InAl5P3Sb3 (space group P3m1, trigonal), Zn substituting for In, 1 in 4 / TPSSh / computed highest occupied to lowest unoccupied eigenvalue gap 0.000 eV
KH3Cu2S2O10 (space group C2/m) / HISS / computed highest occupied to lowest unoccupied eigenvalue gap 5.050 eV / largest local spin magnetic moment μ_spin 0.824 μB
YWN2 (space group Pnma, orthorhombic), P substituting for N (next to 3 W and 3 Y), 1 in 16 / r²SCAN+D3(BJ)-ATM / computed highest occupied to lowest unoccupied eigenvalue gap 0.000 eV
In2Ga5P3Sb4 (space group Cm, monoclinic), O substituting for P (next to 4 In), 1 in 9 / r²SCAN / computed highest occupied to lowest unoccupied eigenvalue gap 0.000 eV
In2Sb4Se4Te5, Ge substituting for Sb (site 2 of 4) in a sheet, 1 in 8 / r²SCAN / computed highest occupied to lowest unoccupied eigenvalue gap 0.000 eV
β-CuGaO2, Cd substituting for Cu, 1 in 8 / r²SCAN+D3(BJ) / computed highest occupied to lowest unoccupied eigenvalue gap 0.000 eV
ordered In0.25Al0.75P0.25As0.75 (space group P3m1, trigonal), S substituting for P (next to 3 Al and 1 In), 1 in 6 / HSE / computed highest occupied to lowest unoccupied eigenvalue gap 0.000 eV
ordered AlP0.5As0.25Sb0.25 (space group P3m1, trigonal), neutral P interstitial, 72-atom cell / DFT-LDA / computed highest occupied to lowest unoccupied eigenvalue gap 0.000 eV
SbSBr (space group C2/m), neutral Sb-on-S antisite, 36-atom cell / revPBE0 / computed highest occupied to lowest unoccupied eigenvalue gap 1.169 eV / net spin magnetisation per cell 1 μB / largest local spin magnetic moment μ_spin 0.232 μB
AgIF6 (space group Fm-3m, cubic), Pt substituting for Ag, 1 in 4 / HSE / computed highest occupied to lowest unoccupied eigenvalue gap 0.000 eV
ordered Cd0.2Hg0.6Zn0.2Te (space group Cm, monoclinic) / DFT-LDA / computed highest occupied to lowest unoccupied eigenvalue gap 0.000 eV
Nb2Se, W substituting for Nb (13-fold site) in a sheet, 1 in 16 / HSE / computed highest occupied to lowest unoccupied eigenvalue gap 0.000 eV
TiGe3O8 (space group Pmmm, orthorhombic), Sb substituting for Ge (site 2 of 3), 1 in 9 / r²SCAN+rVV10 / computed highest occupied to lowest unoccupied eigenvalue gap 0.000 eV
GeSi8C (space group Cm, monoclinic) / GGA-PBEsol / computed highest occupied to lowest unoccupied eigenvalue gap 0.000 eV
Ag2HgO4 (space group I41/a, tetragonal), neutral vacant O site, 28-atom cell / GGA-PBEsol / computed highest occupied to lowest unoccupied eigenvalue gap 0.132 eV
HfSiC2 (space group P-4m2, tetragonal), B substituting for C, 1 in 16 / DFT-LDA / computed highest occupied to lowest unoccupied eigenvalue gap 0.000 eV
ordered Sn0.25Ge0.375Si0.375 (space group P3m1, trigonal), Al substituting for Ge (next to 3 Si and 1 Sn), under -1.5% of biaxial strain in the (0001) plane (on the ordered crystal's own axes), 16.7% Al / r²SCAN / computed highest occupied to lowest unoccupied eigenvalue gap 0.000 eV
rhombohedral graphite (C), substitutional Li, 1 in 64 / HSE (remark: doubtful) / computed highest occupied to lowest unoccupied eigenvalue gap 0.067 eV
Bi2O2Te (space group I4/mmm, tetragonal), As substituting for Te, 1 in 5 / HSE / computed highest occupied to lowest unoccupied eigenvalue gap 0.000 eV
AsNbO4 (space group P-1, triclinic), neutral Nb interstitial, 36-atom cell / DD-r²SCANH / computed highest occupied to lowest unoccupied eigenvalue gap 2.344 eV / net spin magnetisation per cell 1 μB / largest local spin magnetic moment μ_spin 0.601 μB
In7P2Sb5 (space group Cm, monoclinic) / r²SCAN+rVV10 / computed highest occupied to lowest unoccupied eigenvalue gap 0.000 eV
Sr3GeO (space group Imma, orthorhombic), As substituting for Ge, 1 in 8 / DFT-LDA / computed highest occupied to lowest unoccupied eigenvalue gap 0.000 eV
ordered In0.2Ga0.8As0.2Sb0.8 (space group Cm, monoclinic) / r²SCAN / computed highest occupied to lowest unoccupied eigenvalue gap 0.139 eV
CsCd4P3 (space group P4/mmm, tetragonal), Sn substituting for P (4-fold site), 1 in 12 / HSE / computed highest occupied to lowest unoccupied eigenvalue gap 0.000 eV / largest local spin magnetic moment μ_spin 0.224 μB
Al6C3N2 (space group R-3m, rhombohedral), Se substituting for C (6-fold site), 1 in 12 / HSE / computed highest occupied to lowest unoccupied eigenvalue gap 0.097 eV / largest local spin magnetic moment μ_spin 0.000 μB
cubic TiS2, Lu substituting for Ti, 1 in 16 / r²SCAN / computed highest occupied to lowest unoccupied eigenvalue gap 0.000 eV
Pb2SnS2Se (space group P1) / SCAN+rVV10 / computed highest occupied to lowest unoccupied eigenvalue gap 0.110 eV
In4Al2P5As (space group Pmm2, orthorhombic), Pb substituting for Al (site 1 of 2), 1 in 4 / r²SCAN / computed highest occupied to lowest unoccupied eigenvalue gap 0.000 eV
Sc2IrBiO8 (space group Cmmm, orthorhombic), neutral vacant O site (next to 1 Bi, 1 Ir and 1 Sc), 24-atom cell / HSE (remark: not the ground state) / computed highest occupied to lowest unoccupied eigenvalue gap 1.470 eV / net spin magnetisation per cell 4 μB / largest local spin magnetic moment μ_spin 1.216 μB
ordered In0.5Ga0.5As0.25Sb0.75 (space group P3m1, trigonal) / HSEsol / computed highest occupied to lowest unoccupied eigenvalue gap 0.000 eV
ordered Cd0.25Hg0.75Se (space group I-42m, tetragonal), I substituting for Se, 1 in 16 / HSE / computed highest occupied to lowest unoccupied eigenvalue gap 0.000 eV
ordered Sn0.75Ge0.25S0.75Se1.25 (space group Pm, monoclinic), Ga substituting for Sn (next to 2 S and 4 Se), 1 in 6 / HSE06+D3(BJ) / computed highest occupied to lowest unoccupied eigenvalue gap 0.000 eV